Simulation summary

DFT (r2SCAN) run on AlB2-type scandium diboride (space group No. 191) finished: D_calc = 3.67 g/cm3, E_hull (compound itself excluded from the hull) = -463 meV atom⁻¹, cohesive energy (E_coh) = 6.37 eV/atom, total DOS at the Fermi energy = 0.28 per eV per atom [lab value: density = 3.67 g/cm³ (hexagonal, theoretical density)]
DFT (r2SCAN) run on Ti6C3O4 (space group No. 166) finished: D_calc = 4.70 g/cm3, cohesive energy (E_coh) = 6.84 eV/atom, total DOS at the Fermi energy = 0.43 per eV per atom
DFT (r2SCAN) run on delafossite YCuO2 (space group R-3m) finished: D_calc = 5.00 g/cm3, E_hull (compound itself excluded from the hull) = 18 meV atom⁻¹, cohesive energy (E_coh) = 6.02 eV/atom
DFT (r2SCAN) run on TiGe2 (space group Cmcm) finished: D_calc = 6.66 g/cm3, E_hull (compound itself excluded from the hull) = 38 meV atom⁻¹, cohesive energy (E_coh) = 4.54 eV/atom, total DOS at the Fermi energy = 0.26 per eV per atom [lab value: TiGe2 (TiSi2 type, Fddd): density = 6.69 g/cm³ (X-ray)]
DFT (PBEsol) run on ZrMg6CaB4 (space group No. 156) finished: D_calc = 2.66 g/cm3, total DOS at the Fermi energy = 0.32 per eV per atom
DFT (r2SCAN) run on CrInRb2Br6 (space group No. 2) finished: D_calc = 4.04 g/cm3, E_hull (compound itself excluded from the hull) = 29 meV atom⁻¹, cohesive energy (E_coh) = 2.93 eV/atom
DFT (PBE) run on KN3 (potassium azide) (space group No. 166) finished: D_calc = 1.58 g/cm3, E_hull (compound itself excluded from the hull) = -73 meV atom⁻¹, cohesive energy (E_coh) = 4.31 eV/atom [lab value: KN3 (I4/mcm): density = 2.04 g/cm³ (293 K)]
DFT (r2SCAN) run on BePdAs (space group No. 129) finished: D_calc = 7.46 g/cm3, cohesive energy (E_coh) = 3.76 eV/atom, total DOS at the Fermi energy = 0.321 per eV per atom
DFT (r2SCAN) run on CaWO4 (calcium wolframate) (space group No. 88) finished: D_calc = 6.13 g/cm3, E_hull (compound itself excluded from the hull) = -135 meV atom⁻¹, cohesive energy (E_coh) = 6.44 eV/atom [lab value: density = 6.12 g/cm³ (293 K)]
DFT (r2SCAN) run on MgTeO4 (space group No. 65) finished: D_calc = 5.38 g/cm3, E_hull (compound itself excluded from the hull) = 21 meV atom⁻¹, cohesive energy (E_coh) = 4.31 eV/atom
DFT (r2SCAN) run on Cd4SrBa (space group No. 44) finished: D_calc = 6.12 g/cm3, E_hull (compound itself excluded from the hull) = 8 meV atom⁻¹, cohesive energy (E_coh) = 1.72 eV/atom, total DOS at the Fermi energy = 0.62 per eV per atom
DFT (PBE) run on InHg2Li2 (space group No. 107) finished: D_calc = 8.62 g/cm3, E_hull (compound itself excluded from the hull) = 11 meV atom⁻¹, cohesive energy (E_coh) = 1.47 eV/atom, total DOS at the Fermi energy = 0.32 per eV per atom
DFT (PBEsol) run on Re2Ca3N6 (space group No. 139) finished: D_calc = 6.78 g/cm3, total DOS at the Fermi energy = 0.28 per eV per atom
DFT (r2SCAN) run on SnBiAgS3 (space group No. 26) finished: D_calc = 5.39 g/cm3, cohesive energy (E_coh) = 3.21 eV/atom
DFT (r2SCAN) run on Cs3SbO3 (space group No. 198) finished: D_calc = 4.84 g/cm3, E_hull (compound itself excluded from the hull) = -102 meV atom⁻¹, cohesive energy (E_coh) = 3.52 eV/atom
DFT (r2SCAN) run on CaBaSi2O6 (space group No. 123) finished: D_calc = 5.47 g/cm3, cohesive energy (E_coh) = 5.94 eV/atom
DFT (r2SCAN) run on Sn2Au2K (space group No. 129) finished: D_calc = 8.58 g/cm3, E_hull (compound itself excluded from the hull) = 11 meV atom⁻¹, cohesive energy (E_coh) = 3.15 eV/atom, total DOS at the Fermi energy = 0.43 per eV per atom
DFT (PBEsol) run on GaNb6Te (space group No. 200) finished: D_calc = 9.04 g/cm3, total DOS at the Fermi energy = 1.22 per eV per atom
r2SCAN+rVV10 run on CdHgGeTe4 (space group No. 82) finished: D_calc = 6.51 g/cm3, E_hull (compound itself excluded from the hull) = -1 meV atom⁻¹, cohesive energy (E_coh) = 2.53 eV/atom
DFT (r2SCAN) run on RePbO4Cl (space group No. 156) finished: D_calc = 6.50 g/cm3, E_hull (compound itself excluded from the hull) = 43 meV atom⁻¹, cohesive energy (E_coh) = 4.92 eV/atom
DFT (PBEsol) run on AuRbH2 (space group No. 194) finished: D_calc = 4.87 g/cm3
r2SCAN+rVV10 run on In2LaI5 (space group No. 11) finished: D_calc = 5.30 g/cm3, E_hull (compound itself excluded from the hull) = 37 meV atom⁻¹, cohesive energy (E_coh) = 3.21 eV/atom
DFT (r2SCAN) run on Er2OS2 (space group No. 14) finished: D_calc = 7.40 g/cm3, E_hull (compound itself excluded from the hull) = 16 meV atom⁻¹
DFT (r2SCAN) run on Ni5Lu (space group No. 191) finished: D_calc = 10.04 g/cm3, E_hull (compound itself excluded from the hull) = -18 meV atom⁻¹, cohesive energy (E_coh) = 4.90 eV/atom, total DOS at the Fermi energy = 0.72 per eV per atom